Computed values

At the r2SCAN level, zirconium at the coincidence-lattice interface of rhodium (111) with the tantalum-terminated (0001) face of WC-type TaN (solute on an Rh site 3.3 Å from the interface, one per 1.00 nm², 16:13 cell match, 13.9° rotation, TaN strain 1.5% and 1.5%) (remark: not checked against measurements; an idealized interface, with no sites tried inside the TaN) shows a solute binding energy relative to a substitutional site in bulk Rh, negative if bound of 0.08 eV. At the RPBE+D4 level, Mg at the coincidence interface of Rh(111) with two sheets of graphene (one solute atom per 0.81 nm², matched at 13:16 surface cells, rotated by 13.9°, graphene strained by -1.6% and -1.6%) (remark: not checked against measurements; an idealized interface, with no sites tried inside the graphene; its dispersion energy is unsure; its electronic state is unsure) shows a ΔE<sub>seg</sub> for the most stable segregation site, bulk Rh substitutional reference (negative = attractive) of -1.24 eV. At the PBEsol level, germanium solute at the Σ11[1-10](113) symmetrical tilt grain boundary in face-centered cubic rhodium (0.84 nm² per solute atom) (remark: the same calculation in r2SCAN missed its lab check) shows a ΔE<sub>seg</sub> for the most stable segregation site, bulk Rh substitutional reference (negative = attractive) of -0.32 eV.